{"formula": "PtCs₈", "sg": "I4/m, No. 87", "case": "compare: mixture", "xc": "LDA against the same mixture relaxed again", "energy in LDA above the mixture of its competing phases [meV per atom]": 67}
{"formula": "CsRbHfWB2O9", "sg": "P21", "case": "compare: mixture", "xc": "LDA against the same mixture", "energy in LDA above the mixture of its competing phases [meV per atom]": 66}
{"formula": "Ag₃Pt", "sg": "Pm3̄m, No. 221", "case": "compare: mixture", "xc": "LDA against the same mixture relaxed again", "energy in LDA above the mixture of its competing phases [meV per atom]": 42}
{"formula": "In₅Pd₄Ni", "sg": "P4/mmm, No. 123", "case": "compare: mixture", "xc": "LDA against the same mixture relaxed again", "energy in LDA above the mixture of its competing phases [meV per atom]": 18}
{"formula": "NdCa₃O₄", "sg": "Pm3̄m, No. 221", "case": "compare: mixture", "xc": "LDA against the same mixture relaxed again", "energy in LDA above the mixture of its competing phases [meV per atom]": 30}
{"formula": "MoKO₃", "sg": "Pm3̄m, No. 221", "case": "compare: mixture", "xc": "LDA against the same mixture relaxed again", "energy in LDA above the mixture of its competing phases [meV per atom]": -99}
{"formula": "Ti7Ge2N10", "sg": "P-3m1", "case": "compare: mixture", "xc": "LDA against the same mixture relaxed again", "energy in LDA above the mixture of its competing phases [meV per atom]": 21}
{"formula": "Hf₄CN₃", "sg": "R3̄m, No. 166", "case": "compare: mixture", "xc": "LDA against the same mixture relaxed again", "energy in LDA above the mixture of its competing phases [meV per atom]": 13}
{"formula": "Ba8Fe7GaSi4O28", "sg": "P2", "case": "compare: mixture", "xc": "LDA against the same mixture relaxed again", "energy in LDA above the mixture of its competing phases [meV per atom]": 49}